Computed values

Calculations on In<sub>2</sub>Al<sub>3</sub>LiS<sub>4</sub>Se<sub>4</sub> (P-4) with r2SCAN meta-GGA yield an energy of mixing from LiIn5S4Se4 and LiAl5S4Se4 in the P-42m structure of 2.588 meV/atom.